First-principles data

- Ga5AlNAs5 [Pm]: GFN1-xTB (tight binding) (remark: without LO-TO splitting) top zone-centre optical mode 387 cm⁻¹
- TiPdZn2 [Fm-3m]: MACE-MPA-0 (machine-learned potential) enthalpy of formation -0.4 eV atom⁻¹